Relaxed structures from a DFT study of these cases:
- an O vacancy with added N near the interface of amorphous ZrO2 on amorphous Al2O3
- an O vacancy near the interface of amorphous ZrO2 on amorphous Al2O3

They can include metastable forms and reference structures, such as a clean host or a free molecule. Learned potentials proposed many of the starting structures, and made any amorphous part.

A periodic cell (Al52NO157Zr40, charge +2, net moment 1 μB), relaxed in HSE06:
250
Lattice="11 0 0 0 11 0 0 0 23.5601" pbc="T T T"
Al 3.273 7.133 0.102
O 0.699 4.508 0.162
Zr 0.008 6.551 0.17
Zr 4.609 2.224 0.432
Zr 1.098 9.454 0.395
O 9.605 3.077 0.529
O 7.113 7.282 0.458
O 2.287 0.138 0.605
O 3.724 5.406 0.566
Zr 8.122 1.789 0.838
O 10.088 8.273 1.061
Zr 8.041 8.909 1.06
Zr 4.464 9.975 1.069
O 1.655 7.55 1.279
O 4.361 7.752 1.45
O 8.563 10.941 1.449
O 7.396 5.003 1.566
O 0.847 1.938 1.685
O 6.302 9.799 1.75
Zr 5.305 5.755 1.911
O 4.348 1.043 2.001
O 4.973 3.644 2.02
O 10.194 5.843 2.11
Zr 0.005 3.802 2.166
O 0.734 9.797 2.395
O 6.96 1.615 2.631
O 3.303 9.841 2.723
Zr 2.049 0.566 2.769
O 1.591 4.321 3.111
Zr 10.614 8.058 3.072
O 8.481 8.925 3.117
Zr 2.942 7.899 3.247
Zr 8.284 5.331 3.338
O 3.906 6.112 3.387
O 6.651 6.675 3.391
Zr 7.412 10.754 3.413
O 9.469 3.581 3.546
Zr 5.154 2.36 3.591
O 1.211 7.088 3.918
O 3.257 1.583 4.105
O 9.013 0.709 4.241
O 6.96 3.952 4.231
O 9.356 6.933 4.396
O 0.952 0.707 4.478
O 6.055 9.566 4.466
Zr 2.681 4.943 4.625
O 4.42 3.876 4.727
Zr 7.448 7.918 4.881
Zr 8.332 2.513 5.003
O 10.862 8.951 4.984
O 6.426 1.495 5.194
O 3.428 8.341 5.166
Zr 10.365 10.817 5.531
O 1.809 3.363 5.659
O 8.46 9.618 5.673
O 7.463 6.012 5.809
Zr 2.304 1.378 5.954
Zr 5.831 4.718 6.03
O 1.581 5.889 6.145
Zr 10.892 7.125 6.054
Zr 4.768 9.416 6.105
O 4.124 0.369 6.234
O 10.002 1.945 6.285
O 10.167 5.152 6.277
O 4.148 5.876 6.436
O 7.708 3.463 6.702
O 6.477 8.328 6.665
O 1.248 10.859 6.786
O 4.854 3.235 7.237
Zr 0.692 4.103 7.175
Zr 5.723 1.399 7.324
O 1.111 8.077 7.44
Zr 8.479 5.245 7.543
O 7.75 0.804 7.642
Zr 2.868 6.854 7.629
Zr 7.772 9.715 7.566
O 9.871 10.451 7.603
O 9.443 7.263 7.664
O 1.502 2.317 7.911
O 5.766 10.363 7.911
O 3.797 8.676 8.036
O 6.41 5.207 8.058
Zr 9.517 1.628 8.248
O 9.98 3.728 8.414
Zr 0.681 9.856 8.421
O 1.522 5.421 8.521
O 3.86 1.008 8.753
Zr 5.09 4.132 9.108
O 6.103 2.253 9.229
O 4.021 6.014 9.384
Zr 4.182 10.162 9.415
O 10.944 0.744 9.526
O 8.25 9.099 9.459
O 8.626 5.586 9.581
Zr 2.204 1.812 9.745
O 2.117 10.43 9.782
O 3.173 3.623 9.857
Zr 9.511 7.41 9.885
O 8.929 2.198 10.148
O 0.033 8.745 10.056
O 2.181 7.368 10.358
Zr 1.991 5.304 10.465
O 0.776 3.653 10.598
Zr 9.629 4.06 10.605
O 5.889 10.621 10.61
Zr 4.238 7.185 11.033
O 6.244 7.781 11
Zr 5.761 1.628 11.069
O 5.661 3.924 11.063
O 10.749 6.021 11.05
O 3.722 9.108 11.248
Zr 7.533 9.618 11.307
O 3.822 1.393 11.358
Zr 10.215 0.92 11.469
Zr 1.539 9.006 11.537
O 1.351 1.459 11.713
O 8.72 7.88 11.683
O 8.194 0.415 11.908
N 6.191 6.929 12.056
O 8.366 4.479 12.159
O 3.236 5.893 12.204
O 10.228 2.741 12.303
O 10.937 10.164 12.291
Al 0.935 3.167 12.359
Al 6.705 4.057 12.413
O 6.649 2.296 12.778
Al 10.867 6.295 12.834
Al 2.824 1.23 12.858
O 1.177 7.509 13.01
O 0.792 4.799 13.153
Al 7.759 7.341 13.182
O 7.241 9.124 13.236
O 2.139 10.484 13.321
O 2.279 2.884 13.512
Al 8.09 1.43 13.552
O 9.251 6.311 13.716
Al 2.795 6.615 13.82
O 4.273 0.673 13.86
O 9.782 0.776 13.864
O 6.722 4.797 14
O 3.603 8.224 14.089
Al 0.31 10.713 14.052
Al 8.518 4.646 14.199
Al 3.562 10.021 14.378
O 8.651 2.893 14.489
O 7.023 0.503 14.671
O 4.442 5.966 14.665
Al 1.569 4.072 14.819
O 6.863 7.37 14.926
Al 6.946 9.72 14.854
O 0.849 1.218 15.047
Al 5.455 1.284 14.994
Al 10.226 2.159 15.079
O 1.991 5.819 15.244
Al 4.974 7.621 15.176
Al 5.496 4.738 15.266
O 10.841 3.888 15.437
O 5.233 9.566 15.36
O 10.83 9.682 15.403
O 5.28 2.986 15.47
O 8.257 9.236 15.914
O 2.988 10.712 15.916
O 8.446 5.259 15.999
Al 2.167 1.299 16.217
O 2.377 3.154 16.163
Al 8.234 7.379 16.164
O 10.004 7.12 16.41
O 9.66 1.275 16.514
Al 10.241 5.207 16.619
Al 9.369 10.478 16.569
Al 0.081 8.497 16.692
O 5.194 0.908 16.788
O 4.447 7.54 16.854
Al 2.195 6.225 16.994
O 5.881 4.893 17.069
Al 4.352 10.299 17.088
Al 5.503 2.607 17.246
O 1.65 7.92 17.334
O 7.25 2.859 17.543
Al 7.674 4.666 17.533
O 0.692 5.497 17.558
O 7.389 7.213 17.727
O 8.047 0.039 17.844
Al 8.548 1.712 17.778
O 10.389 9.743 17.827
O 2.5 1.506 17.92
Al 2.544 3.359 17.955
O 3.202 5.194 18.022
Al 5.68 7.766 18.049
O 9.56 4.354 18.099
O 5.64 9.542 18.16
O 3.051 10.072 18.385
O 4.403 3.167 18.544
Al 4.896 5.049 18.623
Al 2.174 8.662 18.871
Al 7.032 10.232 18.986
O 1.171 3.541 19.128
Al 0.152 5.046 19.247
O 7.616 5.122 19.268
O 9.128 2.087 19.362
O 5.329 6.655 19.355
Al 10.71 10.385 19.447
Al 2.678 0.498 19.457
Al 8.025 6.935 19.497
O 9.758 6.826 19.683
O 0.866 0.64 19.76
Al 8.809 3.854 19.807
O 7.683 8.811 19.761
O 0.703 8.984 19.83
O 1.147 6.237 20.168
O 3.052 7.926 20.181
O 6.694 0.449 20.287
O 2.756 2.013 20.446
Al 0.999 2.32 20.403
O 5.295 4.47 20.404
Al 3.961 3.24 20.597
Al 0.034 7.549 20.606
O 9.439 10.797 20.573
Al 8.256 1.307 20.746
O 10.266 4.235 20.749
O 3.731 10.635 20.769
Al 2.692 6.316 21.037
O 7.827 3.065 21.089
Al 5.691 6.084 21.176
O 7.264 6.925 21.21
O 2.963 4.528 21.373
Al 3.947 8.88 21.41
Al 5.256 0.277 21.456
Al 7.231 8.655 21.469
O 5.049 2.244 21.608
O 5.653 9.364 21.69
Al 6.366 3.449 21.886
O 4.304 6.954 21.953
O 0.436 2.406 22.108
O 0.057 8.055 22.313
Al 9.511 10.636 22.326
O 8.451 1.018 22.511
Al 10.324 3.844 22.57
O 6.33 5.06 22.591
O 8.392 9.307 22.613
O 1.928 6.346 22.681
O 9.39 5.489 22.953
Al 2.465 4.542 23.135
O 3.103 8.927 23.07
O 0.041 10.945 23.088
O 5.046 0.338 23.228
Al 1.241 1.527 23.511
O 6.555 2.678 23.536
O 2.742 2.767 23.456
Al 7.707 5.72 23.488

A periodic cell (Al52NO157Zr40, charge +1), relaxed in HSE06:
250
Lattice="11 0 0 0 11 0 0 0 23.5601" pbc="T T T"
Al 3.277 7.13 0.091
O 0.706 4.505 0.158
Zr 0.017 6.55 0.162
Zr 4.62 2.231 0.436
O 7.13 7.282 0.45
Zr 1.104 9.455 0.401
O 9.613 3.071 0.52
O 2.292 0.139 0.602
O 3.729 5.404 0.561
Zr 8.124 1.791 0.821
O 10.103 8.271 1.068
Zr 8.056 8.905 1.062
Zr 4.471 9.974 1.055
O 1.667 7.548 1.259
O 4.37 7.75 1.439
O 8.565 10.944 1.44
O 7.403 5.005 1.564
O 0.858 1.94 1.687
O 6.307 9.793 1.741
Zr 5.311 5.756 1.914
O 4.347 1.054 2.004
O 4.983 3.652 2.022
O 10.205 5.842 2.11
Zr 0.008 3.805 2.171
O 0.751 9.792 2.399
O 6.958 1.625 2.615
O 3.317 9.849 2.708
Zr 2.064 0.573 2.777
O 1.585 4.316 3.135
Zr 10.633 8.045 3.085
O 8.49 8.936 3.121
Zr 2.961 7.907 3.241
Zr 8.285 5.336 3.343
O 3.917 6.116 3.389
O 6.663 6.684 3.388
Zr 7.41 10.769 3.395
O 9.472 3.58 3.546
Zr 5.157 2.376 3.608
O 1.244 7.075 3.896
O 3.263 1.596 4.115
O 6.967 3.967 4.237
O 9.004 0.694 4.262
O 9.366 6.934 4.4
O 0.966 0.709 4.487
O 6.084 9.593 4.481
Zr 2.672 4.972 4.642
O 4.422 3.902 4.73
Zr 7.459 7.936 4.893
Zr 8.333 2.515 5.019
O 10.896 8.947 4.985
O 3.457 8.373 5.141
O 6.429 1.519 5.191
Zr 10.378 10.815 5.545
O 1.833 3.385 5.69
O 8.509 9.576 5.711
O 7.461 6.032 5.824
Zr 2.314 1.387 5.977
Zr 5.83 4.738 6.044
Zr 10.88 7.146 6.103
Zr 4.772 9.434 6.128
O 4.136 0.384 6.24
O 1.582 5.919 6.168
O 10.003 1.946 6.284
O 10.172 5.17 6.301
O 4.149 5.899 6.466
O 7.712 3.481 6.706
O 6.481 8.351 6.676
O 1.254 10.869 6.801
O 4.854 3.246 7.238
Zr 0.706 4.13 7.203
Zr 5.735 1.416 7.373
O 1.121 8.094 7.464
O 7.765 0.818 7.639
Zr 8.477 5.261 7.565
Zr 7.782 9.728 7.589
O 9.885 10.465 7.617
Zr 2.877 6.872 7.686
O 9.441 7.274 7.689
O 1.471 2.331 7.929
O 5.774 10.382 7.937
O 3.803 8.705 8.045
O 6.41 5.208 8.067
Zr 9.542 1.631 8.258
O 9.979 3.745 8.426
O 1.543 5.432 8.544
Zr 0.689 9.868 8.455
O 3.818 1.022 8.735
Zr 5.089 4.119 9.113
O 6.081 2.259 9.26
O 4.044 6.018 9.442
Zr 4.192 10.204 9.445
O 10.954 0.744 9.544
O 8.249 9.144 9.485
O 8.607 5.598 9.604
Zr 2.193 1.83 9.765
O 2.121 10.433 9.819
O 3.188 3.63 9.862
Zr 9.477 7.434 9.947
O 8.941 2.191 10.145
O 0.035 8.731 10.056
O 2.216 7.391 10.36
Zr 2.038 5.335 10.5
O 0.803 3.676 10.605
Zr 9.638 4.061 10.608
O 5.865 10.694 10.632
O 6.327 7.646 10.882
O 5.697 3.903 11.097
O 10.726 6.034 11.064
Zr 4.326 7.225 11.095
Zr 5.766 1.726 11.215
O 3.757 9.13 11.274
Zr 7.446 9.617 11.32
O 3.82 1.425 11.377
Zr 10.191 0.922 11.493
Zr 1.548 9.003 11.553
O 1.341 1.464 11.726
O 8.734 7.95 11.743
O 8.168 0.426 11.921
O 8.324 4.458 12.117
Al 6.624 4.903 12.148
N 6.26 6.757 12.068
O 3.26 5.893 12.211
O 10.23 2.767 12.294
O 10.937 10.158 12.276
Al 0.937 3.18 12.36
Al 10.836 6.295 12.848
Al 2.807 1.221 12.87
O 1.163 7.497 13.011
O 6.412 2.011 13.083
O 0.794 4.812 13.156
Al 7.699 7.384 13.203
O 7.137 9.146 13.247
O 2.122 10.458 13.314
O 2.276 2.89 13.513
Al 8.063 1.357 13.597
O 9.204 6.288 13.698
O 9.803 0.771 13.835
Al 2.776 6.601 13.818
O 4.215 0.645 13.892
O 6.683 4.824 13.925
Al 0.317 10.696 14.045
Al 8.448 4.585 14.103
O 3.574 8.212 14.081
Al 3.543 10.009 14.396
O 8.64 2.859 14.463
Al 5.576 1.417 14.705
O 4.42 5.959 14.653
O 7.103 0.432 14.815
Al 1.573 4.062 14.825
O 6.838 7.377 14.948
Al 6.914 9.675 14.914
O 0.858 1.203 15.039
Al 10.228 2.146 15.065
Al 5.501 4.744 15.23
O 1.984 5.809 15.249
Al 4.937 7.606 15.179
O 10.85 3.857 15.433
O 5.194 9.511 15.39
O 10.817 9.662 15.386
O 5.272 3.012 15.455
O 8.268 9.179 15.92
O 2.935 10.659 15.93
O 8.433 5.232 15.97
Al 2.191 1.281 16.201
O 2.386 3.141 16.158
Al 8.232 7.328 16.157
O 10.006 7.09 16.399
O 9.648 1.254 16.494
Al 10.238 5.182 16.593
Al 9.349 10.456 16.552
O 5.176 0.891 16.724
Al 0.071 8.48 16.679
O 4.401 7.474 16.86
O 5.886 4.929 17.041
Al 2.211 6.22 16.995
Al 4.362 10.319 17.051
Al 5.482 2.54 17.19
O 1.638 7.91 17.334
O 7.229 2.847 17.513
Al 7.657 4.649 17.504
O 0.696 5.478 17.541
Al 8.52 1.693 17.745
O 7.382 7.202 17.725
O 8.04 0.015 17.836
O 10.386 9.734 17.812
O 2.499 1.496 17.913
Al 2.549 3.345 17.945
O 3.196 5.173 18.036
Al 5.659 7.735 18.027
O 9.563 4.343 18.086
O 5.632 9.511 18.14
O 3.067 10.066 18.386
O 4.419 3.152 18.519
Al 4.907 5.024 18.594
Al 2.177 8.662 18.857
Al 7.016 10.209 18.969
O 1.173 3.526 19.122
Al 0.152 5.029 19.224
O 7.614 5.106 19.248
O 9.106 2.071 19.331
O 5.323 6.633 19.349
Al 2.685 0.488 19.444
Al 10.711 10.378 19.43
Al 8.02 6.924 19.481
O 9.752 6.82 19.676
O 0.87 0.628 19.758
Al 8.807 3.839 19.782
O 7.685 8.806 19.76
O 0.702 8.976 19.82
O 1.142 6.221 20.159
O 3.047 7.92 20.174
O 6.69 0.431 20.276
O 2.764 2.003 20.436
Al 1.007 2.308 20.396
O 5.309 4.45 20.399
Al 3.97 3.229 20.577
Al 0.032 7.539 20.592
O 9.446 10.795 20.564
Al 8.251 1.295 20.725
O 10.262 4.216 20.736
O 3.734 10.628 20.772
Al 2.692 6.306 21.019
O 7.829 3.053 21.075
Al 5.691 6.075 21.16
O 7.263 6.917 21.199
O 2.973 4.519 21.362
Al 3.95 8.873 21.4
Al 5.259 0.274 21.452
Al 7.235 8.648 21.465
O 5.053 2.233 21.598
O 5.656 9.357 21.697
Al 6.365 3.449 21.862
O 4.307 6.948 21.943
O 0.449 2.402 22.105
O 0.053 8.043 22.303
Al 9.514 10.632 22.316
O 8.449 1.012 22.497
Al 10.33 3.84 22.559
O 6.334 5.056 22.583
O 8.397 9.303 22.61
O 1.935 6.339 22.667
O 9.396 5.482 22.948
Al 2.473 4.54 23.124
O 3.108 8.926 23.064
O 0.04 10.939 23.089
O 5.058 0.344 23.229
Al 1.251 1.529 23.513
O 6.56 2.684 23.522
O 2.751 2.768 23.455
Al 7.712 5.715 23.48

A periodic cell (Al52NO157Zr40, net moment 1 μB), relaxed in HSE06:
250
Lattice="11 0 0 0 11 0 0 0 23.5601" pbc="T T T"
O 0.722 4.519 0.123
Zr 0.014 6.541 0.205
Zr 1.12 9.487 0.319
Zr 4.626 2.238 0.439
O 2.309 0.154 0.502
O 9.612 3.071 0.521
O 3.862 5.373 0.498
O 6.975 7.196 0.503
Zr 8.103 1.79 0.789
O 9.857 8.137 1.027
Zr 7.925 8.866 1.034
Zr 4.413 10.009 1.039
O 1.346 7.653 1.445
O 4.313 7.736 1.445
O 8.494 10.918 1.363
O 0.865 1.941 1.641
O 7.431 4.955 1.587
O 6.217 9.777 1.762
Zr 5.391 5.734 1.929
O 4.303 1.025 1.987
O 4.991 3.625 2.037
O 10.195 5.729 2.082
Zr 10.99 3.791 2.174
O 0.563 9.968 2.236
O 6.92 1.612 2.54
O 3.152 9.807 2.627
Zr 2.012 0.593 2.753
Zr 10.638 8.189 2.937
O 1.623 4.308 3.062
O 8.46 8.98 3.087
Zr 2.974 7.862 3.237
Zr 8.332 5.344 3.379
O 3.933 6.077 3.373
O 6.688 6.687 3.354
Zr 7.398 10.786 3.372
Zr 5.171 2.325 3.61
O 9.515 3.584 3.614
O 1.202 7.093 3.939
O 3.268 1.571 4.106
O 8.997 0.685 4.244
O 6.985 3.944 4.214
O 9.443 6.981 4.307
O 0.958 0.728 4.463
O 6.112 9.622 4.476
Zr 2.729 4.851 4.596
O 4.458 3.846 4.739
O 10.962 9.05 4.824
Zr 7.504 7.961 4.865
Zr 8.341 2.502 5.045
O 6.461 1.496 5.138
O 3.49 8.389 5.073
Zr 10.369 10.824 5.549
O 1.762 3.349 5.638
O 7.565 6.014 5.704
O 8.57 9.52 5.736
Zr 0.151 7.164 5.775
Zr 2.324 1.373 5.973
Zr 5.902 4.734 6.004
O 1.727 5.868 6.093
Zr 4.805 9.432 6.143
O 4.162 0.394 6.288
O 10.028 1.931 6.279
O 10.267 5.436 6.465
O 4.236 5.888 6.465
O 6.474 8.295 6.611
O 7.801 3.544 6.689
O 1.286 10.844 6.77
O 4.957 3.235 7.198
Zr 0.742 4.133 7.228
O 1.063 8.04 7.368
Zr 5.773 1.355 7.455
O 7.79 0.767 7.606
Zr 8.499 5.357 7.578
O 9.938 10.44 7.599
Zr 2.93 6.854 7.655
Zr 7.865 9.53 7.654
O 1.622 2.333 7.908
O 8.93 7.53 7.919
O 3.747 8.712 7.932
O 5.84 10.299 7.942
O 6.45 5.285 7.99
Zr 9.532 1.592 8.254
O 10.047 3.723 8.403
Zr 0.74 9.833 8.437
O 1.602 5.427 8.508
O 3.999 0.975 8.875
Zr 5.132 4.183 9.028
O 6.178 2.359 9.232
O 4.101 6.034 9.4
O 0.013 0.736 9.508
Zr 4.318 10.038 9.512
O 8.642 5.562 9.599
O 8.438 9.481 9.643
Zr 2.275 1.757 9.767
O 3.25 3.627 9.768
O 2.195 10.411 9.775
Zr 9.416 7.493 9.961
O 0.067 8.701 10.034
O 8.964 2.188 10.112
O 5.797 8.493 10.155
O 2.289 7.39 10.273
Zr 2.17 5.323 10.466
O 0.85 3.746 10.647
Zr 9.649 4.063 10.615
O 5.784 10.934 10.728
O 5.67 4.013 11.044
Zr 4.449 7.3 11.03
Zr 5.644 1.878 11.131
O 10.642 6.09 11.105
Zr 7.262 9.652 11.252
Zr 10.186 0.85 11.444
O 3.721 1.617 11.446
O 3.651 9.131 11.422
Zr 1.557 8.944 11.549
O 8.365 7.837 11.607
O 1.308 1.441 11.728
O 8.204 0.401 11.946
O 10.205 2.716 12.246
O 8.311 4.464 12.16
O 3.258 5.923 12.185
N 6.144 6.616 12.244
Al 6.589 4.808 12.262
O 10.959 10.115 12.29
Al 0.902 3.172 12.361
Al 2.749 1.227 12.901
Al 10.804 6.283 12.868
O 6.473 2.141 12.957
O 1.162 7.468 13.011
O 0.692 4.78 13.221
Al 7.588 7.393 13.201
O 7.08 9.167 13.25
O 2.119 10.492 13.409
Al 8.124 1.372 13.528
O 2.224 2.893 13.544
O 9.148 6.35 13.714
O 4.259 0.661 13.825
Al 2.781 6.607 13.796
O 9.824 0.756 13.861
O 6.652 4.644 14.04
Al 8.442 4.587 14.138
O 3.567 8.215 14.149
Al 0.324 10.691 14.056
Al 5.626 1.56 14.415
Al 3.585 10.038 14.435
O 8.675 2.853 14.453
O 4.42 5.9 14.638
O 7.039 0.518 14.755
Al 1.528 4.088 14.836
Al 6.879 9.752 14.894
O 6.794 7.339 14.952
O 0.853 1.207 15.084
Al 10.233 2.136 15.09
O 1.978 5.832 15.244
Al 4.927 7.568 15.184
Al 5.432 4.648 15.296
O 5.195 9.523 15.446
O 10.818 9.659 15.404
O 10.84 3.848 15.506
O 5.228 2.851 15.566
O 8.234 9.201 15.883
O 8.439 5.226 15.981
O 3.067 10.81 15.96
Al 8.217 7.331 16.111
Al 2.182 1.345 16.222
O 2.386 3.193 16.168
O 9.985 7.101 16.406
O 9.639 1.244 16.503
Al 10.239 5.197 16.622
Al 9.342 10.447 16.553
Al 0.058 8.477 16.692
O 4.333 7.373 16.843
Al 2.245 6.257 16.984
O 5.85 4.907 17.058
Al 4.345 10.322 17.178
Al 5.498 2.432 17.33
O 1.627 7.931 17.345
O 5.29 0.756 17.458
Al 7.634 4.689 17.517
O 7.242 2.875 17.554
O 0.702 5.529 17.561
Al 8.51 1.684 17.746
O 7.367 7.149 17.686
O 8.027 0.007 17.811
O 10.366 9.722 17.825
O 2.438 1.548 17.934
Al 2.508 3.391 17.959
Al 5.623 7.63 17.987
O 9.567 4.388 18.122
O 3.165 5.187 18.064
O 5.541 9.356 18.188
O 2.973 10.079 18.404
O 4.37 3.173 18.563
Al 4.867 4.987 18.609
Al 2.121 8.669 18.883
Al 6.885 10.256 18.874
O 1.14 3.565 19.139
Al 0.121 5.069 19.239
O 9.137 2.054 19.321
O 7.604 5.129 19.269
O 5.296 6.584 19.337
Al 2.646 0.523 19.44
Al 8.026 6.967 19.448
Al 10.672 10.383 19.439
O 9.752 6.847 19.677
O 7.672 8.863 19.661
O 0.827 0.641 19.755
Al 8.792 3.831 19.773
O 0.665 8.988 19.856
O 1.101 6.226 20.247
O 3.018 7.925 20.186
O 6.672 0.425 20.264
Al 0.952 2.324 20.384
O 5.299 4.429 20.42
O 2.708 2.019 20.462
Al 3.931 3.231 20.583
Al 0.003 7.56 20.639
O 9.42 10.776 20.586
Al 8.241 1.27 20.695
O 10.229 4.218 20.748
O 3.706 10.659 20.763
O 7.785 3.015 21.011
Al 2.678 6.32 21.039
Al 5.755 6.062 21.11
O 7.263 6.99 21.143
Al 5.244 0.302 21.436
O 2.954 4.547 21.371
Al 7.218 8.722 21.354
Al 3.943 8.919 21.351
O 5.02 2.229 21.593
O 5.635 9.384 21.649
Al 6.347 3.446 21.819
O 4.372 6.946 21.886
O 0.429 2.41 22.101
O 0.082 8.068 22.347
Al 9.46 10.622 22.343
O 8.422 1.025 22.475
O 6.421 5.058 22.515
Al 10.328 3.854 22.563
O 8.322 9.294 22.594
O 2.022 6.406 22.766
O 9.392 5.495 22.95
O 3.149 8.897 23.048
Al 2.5 4.56 23.142
O 0.014 10.932 23.053
O 5.075 0.35 23.221
Al 1.269 1.554 23.475
O 6.547 2.706 23.491
O 2.764 2.789 23.45
Al 7.721 5.688 23.517
Al 3.534 7.092 23.515
